The reaction O-H* + Hf(NMe2)4 → O-Hf(NMe2)3* + HNMe2 (Hf(NMe2)4 = tetrakis(dimethylamido)hafnium) at a full inhibitor layer of 1-hexyne (bound by BuCCH + OH* → C6H9* + H2O; 5.0 per nm²), less one molecule per cell, on amorphous HfO₂ with 6.7 OH/nm² (A = 1.19 nm² per cell) was studied in r2SCAN+rVV10 (remark: a surface atom is drawn up, over an unknown barrier; an unconfirmed saddle; one patch of a glass that a learned potential made), where its Bader net atomic charge of the reacting O at the saddle point equals -1.31 e, its Bader net atomic charge of the reacting H at the saddle point equals 0.56 e, its Bader net atomic charge of the reacting Hf at the saddle point equals 2.50 e and its Bader net atomic charge of the reacting N at the saddle point equals -1.25 e.